Computed values

Task: estimate the a fit to the RPA's screening (on r2SCAN's bands) result for Zn₂GeS₄ (I4̄).
Answer: screening wave vector 1.28 Å⁻¹

Task: estimate the rev-vdW-DF2 result for the (20-1) surface of ZrNb2Te6 (C2/m).
Answer: work function 5.07 eV

Q: What does r2SCAN meta-GGA give for a (105)-oriented surface of Ti₃CN₂ (Immm)?
A: The specific surface energy is 1.91 J/m^2.

Q: What does r2SCAN meta-GGA give for GdPdCu4 (F-43m)?
A: The V/N is 14.5 Å^3/atom.

Q: What does r2SCANh give for CuGa₃As₂Se₂ (P4̄m2)?
A: The calculated E_g^dir is 0.93 eV, the calculated E_g (with SOC) is 0.87 eV, the mass per unit volume is 5.43 g cm⁻³ and the energy above the lowest-energy combination of other phases is 10 meV per atom.

Task: estimate the r2SCAN meta-GGA result for the copper niobium oxide CuNbO₃ (C2/m).
Answer: single-particle level of the hole polaron measured from the VBM 0.61 eV and E_ST(h⁺) 0.29 eV

Q: What does r2SCAN meta-GGA give for HfTiAl intermetallic (P3̄m1)?
A: The formation enthalpy is -0.29 eV per atom.

Q: What does r2SCAN+rVV10 give for the barium manganese selenide Ba₂MnSe₃ (Pnma)?
A: The net magnetization is 0.00 μB per atom.

Q: What does r2SCAN meta-GGA give for Zr2TiRh3 (P4/mmm)?
A: The net magnetization is 0.00 μB per atom.

Task: estimate the r2SCAN meta-GGA result for the calcium lanthanum germanide CaLaGe₂ (Amm2).
Answer: net magnetization 0.00 μB per atom

Task: estimate the RPBE result for a (001)-oriented surface of Fe₄Pd intermetallic (Fmmm).
Answer: DFT-RPBE adsorption energy E_ads of O -0.73 eV, DFT-RPBE adsorption energy E_ads of C 1.02 eV and ΔE_C* − ΔE_O* (RPBE) 1.745 eV

Q: What does HSE06 hybrid DFT give for the barium terbium silver sulfide BaTbAgS₃ (C2/m) (remark: 4f levels left out)?
A: The calculated E_g^dir is 1.92 eV.

Q: What does the study of doping limits (r2SCAN, against HSE06's band edges) give for Li2CdGeS4 (Pmn21)?
A: The n-type doping limit (E_CBM − E_F) is 0.86 eV and the p-type Fermi level limit above E_v is 1.02 eV.

Task: estimate the GGA-PBEsol result for LiTb16P15 (Im-3m).
Answer: rigidity modulus 57 GPa and E-modulus 141 GPa

Task: estimate the G0W0@r2SCAN (with r2SCAN's spin-orbit coupling added) result for ordered AgAlTe₁.₅S₀.₅ (C2).
Answer: calculated G0W0+SOC direct–fundamental gap difference 0.00 eV

Task: estimate the r2SCAN meta-GGA result for Sr₃SiO₅ (I4/mcm).
Answer: mass per unit volume 4.83 g cm⁻³, energy above the lowest-energy combination of other phases 11 meV per atom and E_coh per atom 5.91 eV per atom